Simulation summary

[r²SCAN with HSE06 band edges] Sr2ScGaS5 (strontium scandium gallium sulfide) in Cmc21, No. 36, gallium vacancy: transition level above valence band (+3/+2) = 0.23 eV, transition level below conduction band (+3/+2) = 2.71 eV, transition level above valence band (+2/+1) = 0.36 eV, transition level below conduction band (+2/+1) = 2.57 eV, transition level above valence band (+1/-1) = 1.25 eV, transition level below conduction band (+1/-1) = 1.68 eV
[r²SCAN+rVV10] Ag2TeS3 in Cmc21, (010) surface, ending in Ag2S2 over S, from the bulk band edges: ionization potential = 6.1 eV
[r²SCAN+rVV10 with HSE06 band edges] Sr4Se3S in R-3m, No. 166, selenium vacancy, 6c site (0, 0, 0.25), most favorable growth conditions for this defect (remark: further charges may be stable): formation energy with Fermi level at valence band top (charge +2) = -3.48 eV, formation energy with Fermi level at valence band top (charge +1) = -2.12 eV, formation energy with Fermi level at valence band top (charge 0) = 0.46 eV
[r²SCAN+rVV10 with HSE06 band edges] KTbS2 (potassium terbium sulfide) in R-3m, No. 166, terbium-on-potassium antisite, optimal growth conditions for forming the defect (remark: further charges may be stable): formation energy with Fermi level in mid gap = -1.08 eV
[r²SCAN+U+rVV10] Mn3FeO8 in R-3m: energy above hull = 147 meV/atom, density = 4.65 g/cm³
[r²SCAN+rVV10] La2Fe2I (lanthanum iron iodide) in P63/mmc, No. 194, (0001) facet, top layer half a plane of I, then La: outer atoms move out from slab middle (I) = -0.15 Å
[r²SCAN with HSE06 band edges] monoclinic WCaSr2O6, calcium vacancy: transition level above valence band (-1/-2) = 1.38 eV, transition level below conduction band (-1/-2) = 3.25 eV
[r²SCAN+rVV10] (02-21)-oriented Te surface in R-3, No. 148, top layer Te, then Te and Te: surface energy = 0.4 J/m²
[r²SCAN+rVV10] CeSe2I2 in C2/m, No. 12: exfoliation energy = 12.1 meV/Å², exfoliation energy = 62 meV/atom, exfoliation energy from a better stacking = 12.9 meV/Å²
[r2SCAN] (100)-oriented Zn4B6O12Te surface in I-43m, No. 217, top layer half a plane of B, then 2 Zn: surface energy = 1.4 J/m²
[r2SCAN] Cu2Ti0.25La0.75In in Fm-3m, random alloy: energy of formation = -0.3 eV per atom
[r²SCAN with HSE06 band edges] chalcopyrite CuBSe2 in I-42d, No. 122, boron vacancy: unpaired electrons (charge -1) = 0.00, unpaired electrons (charge -2) = 1, unpaired electrons (charge -3) = 0.00
[r²SCAN with HSE06 band edges] Ru3Al2Si3 (ruthenium aluminum silicide) in P-1, No. 2, vanadium-for-ruthenium substitution, Wyck. 2i, x/a = 0.04, y/b = 0.29, z/c = 0.42 (remark: further charges may be stable): unpaired electrons (charge -2) = 1, unpaired electrons (charge -3) = 0.00
[HSE06] Y2K5Si4O13F in P21/m, No. 11, chlorine-for-oxygen substitution, on the 2e position, fractional coordinates 0.72, 0.25, 0.49: transition level above valence band (+1/-1) = 4.77 eV, transition level below conduction band (+1/-1) = 1.40 eV
[r²SCAN with HSE06 band edges] SrSeO3 in P21/m, No. 11, nitrogen-for-oxygen substitution, on the 2e position, fractional coordinates 0.83, 0.25, 0.89: unpaired electrons (charge +1) = 0.00, unpaired electrons (charge 0) = 1, unpaired electrons (charge -1) = 0.00
[r²SCAN+rVV10] Ag3BiTe4 (silver bismuth telluride) in C2/m, No. 12, (001) facet, top layer half a plane of AgBi, then Te: mean surface energy = 0.49 J/m², mean tensile surface stress averaged over directions = 0.0 N/m